We ran HSE06@PBE on a sheet of ordered In₀.₅Ga₀.₅S (remark: doubtful) and found that its electron affinity is 4.11 eV.

When a sheet of lead iodide (PbI₂) is calculated with PW91, the electron affinity is 3.93 eV.

We ran GGA-PBE on a sheet of ordered HfS₀.₅Se₁.₅ and found that its electron affinity is 5.03 eV.

We ran GGA-PBEsol on a sheet of ordered W₀.₅Mo₀.₅O₃ (remark: doubtful) and found that its electron affinity is 8.70 eV.

We ran GGA-PBEsol on a sheet of Al2SeS (on the lattice of Ga2SeS) and found that its electron affinity is 4.08 eV.

We ran GGA-PBE on a sheet of CdZnCl4 and found that its electron affinity is 3.87 eV.

We ran GGA-PBE on a sheet of hafnium sulfide (HfS₂) and found that its electron affinity is 5.11 eV.

When a sheet of GaGe₂SbS₅ is calculated with RPBE (remark: doubtful), the electron affinity is 4.74 eV.

When a sheet of tungsten selenide (WSe₂) is calculated with GGA-PBE, the electron affinity is 3.55 eV.

When a sheet of aluminum nitride (AlN) is calculated with GGA-PBEsol, the electron affinity is 2.44 eV.

When a sheet of HfSeO (+0.5% biaxial strain in its plane) is calculated with HSE06@PBE (remark: doubtful), the electron affinity is 1.92 eV.

When a sheet of Pb₂Sn₂I₇Br (+1% biaxial strain in its plane) is calculated with HSE (remark: doubtful), the electron affinity is 3.94 eV.

When a sheet of tungsten sulfide (WS₂) (+2% biaxial strain in its plane) is calculated with HSE06@PBE, the electron affinity is 3.93 eV.

When a sheet of zirconium platinum selenide (ZrPtSe₄) is calculated with GGA-PBE, the electron affinity is 4.96 eV.

We ran r2SCAN+rVV10 on a sheet of molybdenum selenide (MoSe₂) (+0.5% biaxial strain in its plane) and found that its electron affinity is 3.93 eV.

When a sheet of TiBr3 (+1.5% uniaxial strain along a shortest lattice vector) is calculated with r²SCAN, the electron affinity is 5.10 eV.